First-principles data

Q: What does r2SCAN molecular dynamics give for the recoil ejection of ZnF from the surface of hexagonal (wurtzite) ZnO(10-10), starting from the bare surface, with 2 F in place of O at 4.5 per nm² (outward-normal kick to the whole ZnF group incl. shared ligands, 1 Zn-O, 4 Zn-F and 1 F-Zn bonds to the surface, Zn 0.88 Å below the highest atom, 1.34 nm² cell, 0 K) (remark: not checked against measurements)?
A: The estimated residual outward kinetic energy of ZnF2 after escape, for a recoil energy of 12 eV is 4.99 eV.